First-principles data

When the etch step (*Si)(*SiH)2SiH + H2O(g) → (*Si)(*SiH)SiH(OH) + *SiH2 (H2O breaking the Si-Si chain bond) on Si(110), with one H on each top Si atom (1.25 nm² cell) is calculated with r²SCAN+rVV10 (remark: not checked against measurements), the adsorption energy ΔE_ads of the unreacted species (more negative = more strongly bound) is -0.14 eV and the reaction energy ΔEr (product relative to isolated reactants) is 0.21 eV.
When the reaction N-H* + BCl3 → N-BCl2* + HCl (first ligand exchange) on β-phase Si₃N₄(0001) with surface group densities of 6.0 nm⁻² (NH₂) and 6.0 nm⁻² (NH) (1.50 nm² cell) is calculated with rev-vdW-DF2//r²SCAN+rVV10 (remark: not checked against measurements), the E_ads of the unreacted molecule (negative = bound) is -1.53 eV, the energy of the separated products relative to the separated reactants is -0.74 eV, the ΔE_rxn from the separated reactants to the adsorbed products, prior to desorption is -0.88 eV and the desorption energy of the volatile product is 0.14 eV.
When the reaction Si3H8(g) → SiH(SiH3)2* + H* (dissociative adsorption) at the two atoms of one dimer (bare Ge and bare Ge) on otherwise H-terminated Si(001)-(2×1) (2.36 nm² cell) is calculated with HSE06-D3(BJ)//r²SCAN+rVV10 (remark: not checked against measurements), the E_ads of the unreacted molecule (negative = bound) is -0.74 eV and the ΔE_rxn from the separated reactants to the product is -2.34 eV.
When the etch step (*O)3SiF + PF3(g) → (*O)2SiF2 + *OPF2 (PF3 breaking the Si-O back bond) on (101) surface of α-cristobalite SiO₂ with a single-silanol density of 4.9 nm⁻² (1.63 nm² cell) is calculated with HSE06-D3(BJ)//r²SCAN+rVV10 (remark: not checked against measurements), the adsorption energy ΔE_ads of the unreacted species (more negative = more strongly bound) is -0.31 eV and the reaction energy ΔEr (product relative to isolated reactants) is 0.54 eV.
When the reaction SiH2(g) + CH3* → CH2(SiH3)* (insertion in a surface bond) at a surface Si atom on otherwise H-covered 4H-SiC(0001) (a neighbouring Si bears H, 0.98 nm² cell) is calculated with ωB97M-V//r²SCAN+rVV10 (remark: not checked against measurements; a structure isn't fully relaxed), the E_ads of the unreacted molecule (negative = bound) is -0.27 eV and the ΔE_rxn from the separated reactants to the product is -2.32 eV.
We ran HSE06-D3(BJ)//r²SCAN+rVV10 on the reaction SiH4(g) → SiH3* + H* (dissociative adsorption; SiH3 goes to the Sn atom and H to the Si atom) at the two atoms of one dimer (bare Si and bare Sn) on adsorbate-free Si(001)-(2×1) (2.36 nm² cell) (remark: not checked against measurements) and found that its E_ads of the unreacted molecule (negative = bound) is -0.53 eV and its ΔE_rxn from the separated reactants to the product is -1.69 eV.